| crystal | space group | case | functional | remark | result |
|---|---|---|---|---|---|
| Mn4Pd3Fe | P4/mmm | - | DFT-PBEsol | - | transverse speed of sound in a polycrystal 2.814 km/s; elastic Debye temperature 394.5 K |
| Hf4RhGa | P4/mmm | - | DFT-r2SCAN | - | resistivity times mean free path, ρλ (along c) 28.70 10⁻¹⁶ Ω m² |
| orthorhombic NaInSeTe | I212121 | - | DFT-PBEsol | - | lowest optical phonon at the zone centre (negative if imaginary) 31.97 cm⁻¹; mean electronic relative permittivity 6.066; long-wavelength refractive index (mean over directions) 2.463 |
| CdZn2Te3 | Cmc21 | - | DFT-PBEsol | - | computed smallest direct gap 0.968 eV |
| trigonal Sn2PtS4Se2 | P3m1 | with the lattice vectors of Ti2PtS4Se2 | r2SCAN+D3(BJ) | without LO-TO splitting | highest zone-center phonon frequency 389 cm⁻¹ |
| SrCu2 | Fd-3m | - | PET-MAD-S 1.6 (machine-learned potential) | - | volume 19.1 Å³ per atom |
| tetragonal BeZn4Se5 | I-4 | - | DFT-r2SCAN | - | computed band gap 2.35 eV |
| EuIr2Ge2 | I4/mmm | on the lattice of CaIr2Ge2 | DFT-PBEsol | - | net magnetic moment 1.36 μB per atom |